## monoclinic V<sub>2</sub>WMoSi<sub>8</sub> in P2/m, monoclinic, substitutional titanium impurity at the vanadium site (site 2 of 2), 1 in 4
PET-OMat-S (machine-learned potential) results
substitution energy E<sub>sub</sub>: 0.08 eV

## tetragonal La<sub>2</sub>Ir<sub>4</sub>AsP<sub>3</sub> in P-4m2, tetragonal, substitutional germanium impurity at the arsenic site, 1 in 4
vdW-DF3-opt1 results
remark: doubtful: it includes the strain energy of another functional's geometry
substitution energy E<sub>sub</sub>: -0.11 eV

## HfTi3N in Pmn21, neutral Hf interstitial, 30-atom cell
HISS results
density of states within about 0.4 eV of the Fermi energy: 0.403 states/eV per atom

## trigonal MgCdZnSe<sub>3</sub> in P3m1, trigonal, (11-20) surface plane, 8.3 Å film
GGA-PBEsol results
valence band maximum below the vacuum level: 5.87 eV

## NiGe4 in P4/nbm, (101) surface, 5.7 Å film
HSE results
remark: doubtful: it includes the strain energy of another functional's geometry
γ<sub>surf</sub>: 0.65 J m⁻²

## orthorhombic Mg<sub>2</sub>CdHgTe<sub>4</sub> in Amm2, orthorhombic, substitutional bismuth impurity at the tellurium site (next to 1 Cd, 1 Hg and 2 Mg), 1 in 16
r2SCAN+D3(BJ)-ATM results
remark: doubtful
total magnetization of the cell: 0.291 Bohr magnetons
largest atomic spin magnetic moment: 0.061 Bohr magnetons

## orthorhombic Ti<sub>3</sub>Si in Cmcm, orthorhombic, substitutional germanium impurity at the silicon site, 1 in 8
r²SCAN results
remark: doubtful: the cells may differ in a second way, such as a distortion that only some of them made, so their differences needn't come from the stated change
cell length a: 6.040 angstrom
lattice constant b: 9.153 angstrom
cell length c: 4.508 angstrom
mean dopant-site bond length (CN = 12): 2.824 angstrom
ΔV/V (per-atom volumes): 0.817 %

## cubic Mg<sub>7</sub>Sc in Fm-3m, cubic, substitutional yttrium impurity at the scandium site, 1 in 8
GGA-PBEsol results
density of states within about 0.4 eV of the Fermi energy: 0.743 states/eV per atom

## tetragonal Ta<sub>2</sub>FeB<sub>2</sub> in P4/mbm, tetragonal, substitutional phosphorus impurity at the boron site, 1 in 12
HSE12 results
density of states within about 0.4 eV of the Fermi energy: 0.184 states/eV per atom
spin polarization near the Fermi level: -10.89 %
largest atomic spin magnetic moment: 2.903 Bohr magnetons

## CsErS2 in R-3m, (11-20) surface, 4.0 Å film
GGA-PBEsol results
remark: doubtful: the run may have ended in a false, metastable or unconverged electronic or spin state
valence band maximum below the vacuum level: 4.87 eV

## triclinic RbBi<sub>2</sub>Br<sub>7</sub> in P-1, triclinic, (010) surface plane, 9.1 Å film
r²SCAN results
remark: doubtful: it includes the strain energy of another functional's geometry
γ<sub>surf</sub>: 0.05 J m⁻²

## monoclinic Na<sub>5</sub>NpO<sub>6</sub> in C2/m, monoclinic, neutral missing oxygen atom (site 2 of 2), 36-atom cell, from the pure elements
r²SCAN results
formation energy: 2.44 eV